{"compound": "LaSc₃S₆", "space_group": "P2₁/m, monoclinic", "method": "DFT-r2SCAN", "formation energy [eV/atom]": -2.26}
{"compound": "Tl₃Mn₃VS₈", "space_group": "R3̄m, rhombohedral", "method": "DFT-r2SCAN", "formation energy [eV/atom]": -0.80}
{"compound": "Gd5In3O", "space_group": "I4/mcm", "method": "DFT-r2SCAN", "formation energy [eV/atom]": -1.13}
{"compound": "K2LiBi", "space_group": "Cmcm", "method": "r2SCAN+rVV10", "formation energy [eV/atom]": -0.55}